Crystal; Space group; Case; Functional; Result
Sr₂MgS₃; P3̄m1, #164; -; DFT-PBEsol; "harmonic mean of the directional hole effective masses 0.482 m0; Voigt–Reuss–Hill shear modulus 33.55 GPa; Hill Young's modulus E_H 84.76 GPa; C11 97.08 GPa; C12 40.42 GPa"
Mg₂GeS₄; P3̄m1, #164; lattice parameters set to Mg₂SiS₄ values; GLLB-SC; harmonic mean of the directional hole effective masses 2.809 m0
UH2O4; Cmce; +3% biaxial strain in the (100) plane; r2SCAN+D3(BJ); "harmonic mean of the directional hole effective masses 2.054 m0; E_strain 5.969 meV per atom; ⟨σ_∥⟩ (tension positive) 2.689 GPa"
C₄H₁₂Br₄FeAs; F4̄3m, #216; -; r2SCAN+rVV10; "harmonic mean of the directional hole effective masses 1.304 m0; maximum atom-resolved spin moment 3.861 μ_B"